Q: What does SevenNet-0 (machine-learned potential) give for Cu2AgAu [P2/m]?
A: The modulus of rigidity (Hill average) is 24.69 GPa, the E_VRH is 69.18 GPa, the Poisson's ratio (Hill) is 0.401, the aggregate compressional wave velocity VP is 3.564 km/s, the polycrystalline shear wave velocity is 1.447 km/s and the elastic-constant Debye temperature TD is 196.9 K.

Q: What does PET-MAD-S 1.6 (machine-learned potential) give for NbRuGe [P-6m2]?
A: The modulus of rigidity (Hill average) is 62.22 GPa, the E_VRH is 168.2 GPa, the C11 is 315.4 GPa, the C12 is 202.2 GPa, the C13 is 91.89 GPa and the C33 is 319.1 GPa.

Q: What does r²SCAN give for HfSnO4 [P2/c]?
A: The modulus of rigidity (Hill average) is 52.57 GPa, the E_VRH is 143.9 GPa, the Poisson's ratio (Hill) is 0.368, the aggregate compressional wave velocity VP is 5.901 km/s and the polycrystalline shear wave velocity is 2.693 km/s.

Task: estimate the PET-OMat-S (machine-learned potential) result for Ta2Pd [I4/mcm].
Answer: modulus of rigidity (Hill average) 68.04 GPa, E_VRH 183.7 GPa, C11 301.4 GPa, C12 176.9 GPa, C13 126.0 GPa and C33 371.6 GPa

Q: What does LDA give for BeLiVO4 [I-4]?
A: The modulus of rigidity (Hill average) is 41.21 GPa, the E_VRH is 102.0 GPa, the C11 is 106.7 GPa, the C12 is 33.72 GPa and the C13 is 47.83 GPa.

Q: What does PET-OMAD-S (machine-learned potential) give for HfAu2 [I4/mmm]?
A: The modulus of rigidity (Hill average) is 36.16 GPa, the E_VRH is 101.0 GPa, the C11 is 177.7 GPa, the C12 is 172.3 GPa, the C13 is 125.7 GPa and the C33 is 284.3 GPa.

Q: What does PBEsol give for NaSrTlCl6 [P312]?
A: The modulus of rigidity (Hill average) is 5.96 GPa, the E_VRH is 15.98 GPa, the C11 is 30.13 GPa, the C12 is 18.16 GPa and the C13 is 10.94 GPa.

Task: estimate the PBEsol result for BaSO4 (barium sulfate) [Cmcm].
Answer: modulus of rigidity (Hill average) 17.21 GPa, E_VRH 46.13 GPa, Poisson's ratio (Hill) 0.341, aggregate compressional wave velocity VP 4.291 km/s and polycrystalline shear wave velocity 2.110 km/s
Measurements on BaSO4 (barite, Pnma) find a shear modulus of 22.3 GPa, a Young's modulus of 57.8 GPa (polycrystal, natural massive barite), a Poisson's ratio of 0.31 (isotropic polycrystalline average), a longitudinal speed of sound of 4.29 km/s (isotropic polycrystal average) and a transverse speed of sound of 2260 m/s, or 2.26 km/s (isotropic average, natural mineral).

Q: What does Stillinger-Weber (force field) give for Zn6SeTe5 [P3m1]?
A: The modulus of rigidity (Hill average) is 23.39 GPa, the E_VRH is 61.96 GPa, the C11 is 91.13 GPa, the C12 is 45.01 GPa, the C13 is 40.55 GPa and the C33 is 94.95 GPa.

Q: What does PET-OMAD-S (machine-learned potential) give for MgPtPd2 [P4/mmm]?
A: The modulus of rigidity (Hill average) is 60.43 GPa, the E_VRH is 162.2 GPa, the C11 is 210.2 GPa, the C12 is 148.8 GPa, the C13 is 150.4 GPa and the C33 is 216.2 GPa.

Task: estimate the PBEsol result for CaSn2 [P-3m1].
Answer: modulus of rigidity (Hill average) 18.65 GPa, E_VRH 48.40 GPa, C11 80.07 GPa, C12 34.17 GPa, C13 26.71 GPa and C33 43.91 GPa

Task: estimate the PBEsol result for BaSrPb [F-43m].
Answer: modulus of rigidity (Hill average) 10.84 GPa, E_VRH 27.94 GPa, C11 42.47 GPa, C12 11.94 GPa, C44 8.59 GPa and Poisson's ratio (Hill) 0.289

Q: What does PET-OMAD-S (machine-learned potential) give for Pd4SO3 [I-42m]?
A: The modulus of rigidity (Hill average) is 29.61 GPa, the E_VRH is 83.23 GPa, the maximum phonon frequency at Γ (simulation cell) is 559.1 cm-1, the ΔH_mix relative to PdO (P42/mmc) and PdS (P42/mmc) is 38.51 meV atom⁻¹, the Poisson's ratio (Hill) is 0.405 and the aggregate compressional wave velocity VP is 4.909 km/s.

Task: estimate the PET-OMat-S (machine-learned potential) result for CaNiPd [Imma].
Answer: modulus of rigidity (Hill average) 39.58 GPa, E_VRH 103.7 GPa, Poisson's ratio (Hill) 0.310, aggregate compressional wave velocity VP 4.679 km/s, polycrystalline shear wave velocity 2.457 km/s and elastic-constant Debye temperature TD 316.2 K

Q: What does SevenNet-0 (machine-learned potential) give for BaSr3Sb2O [I4mm]?
A: The modulus of rigidity (Hill average) is 16.27 GPa, the E_VRH is 42.16 GPa, the C11 is 65.72 GPa, the C12 is 26.83 GPa, the C13 is 22.67 GPa and the C33 is 42.23 GPa.

Task: estimate the SevenNet-l3i5 (machine-learned potential) result for ScIn3S6 [R3].
Answer: modulus of rigidity (Hill average) 21.09 GPa, E_VRH 57.65 GPa, C11 110.6 GPa, C12 63.52 GPa, C13 49.65 GPa and C33 103.2 GPa